crystal, symmetry, case, theory, remark, result
gaseous BH2(OMe), -, name: methoxyborane, binary-encounter-Bethe (BEB) theory on G0W0 levels//ωB97X-D3(BJ), not checked against measurements, total cross section for ionization by electron impact at 100 eV 7.00 Å²; total cross section for ionization by electron impact at 200 eV 5.68 Å²; total cross section for ionization by electron impact at 500 eV 3.39 Å²; total cross section for ionization by electron impact at 1000 eV 2.07 Å²
monoclinic ZrO₂, -, "H-Sc pair (Hᵢ–Sc_Zr), charge +1, spin 1/2, about C1 symmetry, nucleus: O with 3 Zr at 2.06 to 2.15 Å, 2.74 Å from the atom with the most spin", HSE06, "a lower, rearranged state exists", local p-channel spin population (PAW-sphere projection) 0.034 electrons
(101)-oriented α-cristobalite SiO₂ with a single-silanol surface concentration of 4.9 × 10¹⁴ cm⁻², -, "O atom (in C5H15N2O3Sn; bonded to O and Sn) of the adsorbed product of the step O-SnMe(NMe2)2* + O3 → O-Sn(NMe2)2(OOOMe)* (earlier: SnMe(NMe2)3 binds at O-H and loses NMe2 as HNMe2), surface coverage 0.61 nm⁻²", r²SCAN on r²SCAN+rVV10 geometries, "the product may have lower forms; less sure, as electrons probably drifted into a level that the hole pulls down", atoms-in-molecules (AIM) charge on O with the core vacancy present and its charge counted -0.33 e; adsorbate Bader electron gain in the core-hole state (overstates charge transfer) 0.12
V_O + H near the interface of o-HfO₂(100) on amorphous SiO₂, -, located 0.3 Å inside the orthorhombic HfO₂ layer from interface 1, HISS, one site in one model; the passivant doesn't stay bonded at the defect; its depth differs with its charge; not checked against measurements, "passivation energy ΔE_pass relative to gas-phase H₂ (negative = exothermic), EF at midgap of orthorhombic HfO₂ -0.82 eV"
dissociation of adsorbed Al(CH₃)₂ClF into adsorbed Al(CH₃)₂Cl and F on the Al/Ru-terminated RuAl(110) surface, -, -, r²SCAN+rVV10//rev-vdW-DF2, this method puts whole depositions too far uphill; an adsorbate has partly split; the slab's lower magnetic state isn't used, ΔE_rxn (species adsorbed separately) 0.26 eV
Zn₄SeS₃, P4̄3m, "Sn substitutional on S, ordered alloy, elemental reference states for all atomic chemical potentials", rev-vdW-DF2 with HSE06 band edges, not checked against measurements, formation energy for EF in the middle of the band gap 4.28 eV; stable charge state q at midgap EF 0.00 e
non-crystalline In–Ga–Zn oxide with [In]:[Ga]:[Zn] = 5:1:3, -, "In atom (bonded to 5 O; 3.68 Å from the defect) at an O vacancy (charge 0; the missing O was bonded to 1 In, 1 Ga and 1 Zn; nearest metals Ga at 1.4 Å, Zn at 1.6 Å, In at 2.1 Å, Zn at 3.3 Å and Zn at 3.4 Å)", r²SCAN, "such values missed their lab check, which had only other elements; a learned potential made the glass; the sign means little, as η is near 1", C_Q(¹¹⁵In) -331 MHz; asymmetry parameter η of the electric field gradient tensor 1
GaN(101̄0) slab with a single H adsorbed on every top-layer N and a single NH₂ on every top-layer Ga, -, "band of the scissor of NH2 bonded to Ga (2 modes per cell) at the reacting site after the step N-H* + HfCl4 → N-HfCl3* + HCl, in-plane cell area of 1.0 nm²", r²SCAN+rVV10, the product may have lower forms, "harmonic freq. (intensity-weighted avg.) 1594 1/cm; harmonic freq. (deuterated, H → D) 1169 1/cm"
the reactant complex of the gas-phase abstraction Rh(EtCp)(chd) + CH3 → Rh(cyclo[C(CHCH3)CHCHCHCH])(chd) + CH4, -, "doublet; chd: 1,3-cyclohexadiene", PBE0-D3(BJ)//ωB97X-D3(BJ), not checked against measurements, "H_rel (298 K, separated reactants as zero) -5.7 kJ/mol"
Y₃Al₅O₁₂ garnet, -, "Li substitutional on Al, 24d Wyckoff site, 4 O neighbors at an average of 1.77 Å, most favourable growth conditions, Δμ_Li = -2.83 eV and Δμ_Al = -6.85 eV relative to the elemental phases", r²SCAN with HSE06 band edges, not checked against measurements, formation energy in the -2 charge state with the Fermi level at the valence band maximum 7.00 eV; formation energy for EF in the middle of the band gap 0.75 eV
initially bare (110)-oriented rutile GeO₂ after replacement of 2.8 × 10¹⁴ O atoms/cm² with 2 F per atom removed, -, "removal of one surface atom as GeF4(g), surface area of 1.07 nm² per cell", HSE06//r²SCAN+rVV10, not checked against measurements; an upper bound; sensitive to the slab's thickness, "removal energy at the easiest site found, with any ligands taken from the surface 3.23 eV"
a-InGaZnO₄ (6.9 OH/nm²), -, "band of the O-H stretch of OH bonded to Ga (one mode per cell) at the reacting site after the step O-Si(SiCl3)Cl2* + H2O → O-Si(SiCl3)Cl(OH)* + HCl (earlier: Si2Cl6 binds at O-H and loses Cl as HCl; SiCl3 = trichlorosilyl), in-plane cell area of 1.2 nm²", r²SCAN+rVV10, "one small patch, and a learned potential made the glass; the product may have lower forms", d_avg of the bonds involved in the stretching mode 0.964 Å; Cartesian IFC between the bonded atoms in the bond direction 49.5 eV/Å²